Calculated properties

[DFT-PBEsol] FeNi5P (space group P4/mmm): unit-cell parameter a = 3.547 Å, c lattice constant = 6.142 Å, ρ_calc = 8.170 g/cm3, mean nearest-neighbour distance = 2.292 Å, mean nearest-neighbour (NN) distance of phosphorus for a coordination number of 8 = 2.213 Å
[DFT-r2SCAN] WP2 (space group Cmc21), Se substituting for W, 1 in 12: unit-cell parameter a = 3.230 Å, b = 11.19 Å, c lattice constant = 5.012 Å, mean dopant-site bond length (CN = 7) = 2.638 Å, change in average atomic volume = 2.088 %
[r2SCAN+D3(BJ)] In4Ga2Te3Se3 (space group P3m1), P_Te (site 3 of 3), 1 in 9: unit-cell parameter a = 4.087 Å, c lattice constant = 25.08 Å, mean dopant-site bond length (CN = 3) = 2.486 Å, change in average atomic volume = -2.038 %
[DFT-HSE06] Ba2HgS3 (space group Pnma): unit-cell parameter a = 8.981 Å, b = 4.358 Å, c lattice constant = 17.38 Å
[DFT-PBEsol] Sr4Au2N (space group I4/mmm): unit-cell parameter a = 5.051 Å, c lattice constant = 15.66 Å, ρ_calc = 6.303 g/cm3, mean nearest-neighbour distance = 2.723 Å, shortest nearest-neighbor distance = 2.526 Å
[DFT-r2SCAN] Ca2PtAs2 (space group C2/m): unit-cell parameter a = 10.63 Å, b = 4.362 Å, c lattice constant = 10.80 Å, ρ_calc = 6.272 g/cm3, mean nearest-neighbour distance = 2.680 Å, lattice parameter β (conventional cell) = 116.0 °
[DFT-PBEsol] Y6VO12 (space group R-3): unit-cell parameter a = 9.603 Å, c lattice constant = 9.208 Å
[DFT-r2SCAN] B1 PbS: unit-cell parameter a = 5.974 Å [measured: a = 5.936 Å (halite, 298 K)]
[DFT-HSE06] CsKCa2Bi2 (space group P4mm): unit-cell parameter a = 5.471 Å, c lattice constant = 8.759 Å, ρ_calc = 4.245 g/cm3, mean nearest-neighbour distance = 3.442 Å, mean nearest-neighbour (NN) distance of potassium for a coordination number of 14 = 4.295 Å
[DFT-r2SCAN] rhombohedral perovskite KNbO3, Li_Nb, 1 in 7: unit-cell parameter a = 5.714 Å, c lattice constant = 7.026 Å, mean dopant-site bond length (CN = 6) = 2.142 Å, change in average atomic volume = 1.790 %
[DFT-r2SCAN] ordered Sn0.375Si0.625 (space group I-42m): unit-cell parameter a = 5.868 Å, c lattice constant = 11.72 Å
[r2SCAN+rVV10] 2H-SnS2, Si_Sn, 11.1% Si: unit-cell parameter a = 3.621 Å, c lattice constant = 5.961 Å, mean dopant-site bond length (CN = 6) = 2.365 Å, change in average atomic volume = -2.224 %
[rVV10] GeSb2Se2Te2 (space group Cm), As_Te (next to 3 Sb), 1 in 12: unit-cell parameter a = 7.256 Å, b = 4.206 Å, c lattice constant = 27.27 Å, mean dopant-site bond length (CN = 3) = 2.772 Å, change in average atomic volume = -1.216 %
[DFT-r2SCAN] LaPt3Sn (space group P2), Al_Sn, 1 in 6: unit-cell parameter a = 4.177 Å, b = 6.056 Å, c lattice constant = 4.181 Å, mean dopant-site bond length (CN = 5) = 2.496 Å, change in average atomic volume = -1.370 %
[DFT-r2SCAN] RbKCa2Sb2 (space group P4mm), Ba_Rb, 1 in 4: unit-cell parameter a = 5.298 Å, c lattice constant = 8.474 Å, mean shortest interatomic distance from the doping site = 3.607 Å, change in average atomic volume = -1.687 %
[DFT-PBEsol] Cs2CO3 (space group P21/c), P substituting for O (site 1 of 3), 1 in 12: unit-cell parameter a = 6.192 Å, b = 10.43 Å, c lattice constant = 8.249 Å, mean shortest interatomic distance from the doping site = 1.800 Å, change in average atomic volume = 5.461 %
[DFT-PBEsol] RhCo3Ag2 (space group P1): unit-cell parameter a = 2.664 Å, b = 5.113 Å, c lattice constant = 6.223 Å, ρ_calc = 10.41 g/cm3, mean nearest-neighbour distance = 2.469 Å, mean nearest-neighbour (NN) distance of cobalt for a coordination number of 12 = 2.611 Å
[DFT-r2SCAN] PdSe2 (space group Pa-3), Pb_Pd, 1 in 8: unit-cell parameter a = 6.358 Å, mean dopant-site bond length (CN = 6) = 2.980 Å, change in average atomic volume = 5.943 %
[r2SCAN+D3(BJ)] Ga6TeSe5 (space group P3m1), Fe_Ga (site 1 of 6), 1 in 18: unit-cell parameter a = 3.817 Å, c lattice constant = 24.15 Å, mean dopant-site bond length (CN = 4) = 2.443 Å, change in average atomic volume = -0.202 %
[DFT-HSE06] BaSr2CaTe4 (space group P2/m), Se_Te (next to 1 Ba, 2 Ca and 3 Sr), 1 in 16: unit-cell parameter a = 8.188 Å, b = 4.735 Å, c lattice constant = 8.193 Å, mean dopant-site bond length (CN = 6) = 3.252 Å, change in average atomic volume = -1.053 %
[DFT-r2SCAN] SrCo3B2 (space group P6/mmm): unit-cell parameter a = 5.285 Å, c lattice constant = 2.758 Å
[DFT-r2SCAN] TiCu2Ge (space group P4/mmm): unit-cell parameter a = 3.686 Å, c lattice constant = 4.002 Å
[DFT-r2SCAN] orthorhombic Cu2GeSe3 (space group Imm2), Zn_Cu, 25% Zn: unit-cell parameter a = 4.187 Å, b = 11.72 Å, c lattice constant = 5.421 Å, mean dopant-site bond length (CN = 4) = 2.475 Å, change in average atomic volume = 2.781 %
[DFT-r2SCAN] Rb3Na2AuSb2 (space group R-3m), Bi_Sb, 1 in 8: unit-cell parameter a = 5.809 Å, c lattice constant = 28.40 Å, mean shortest interatomic distance from the doping site = 2.765 Å, change in average atomic volume = 0.615 %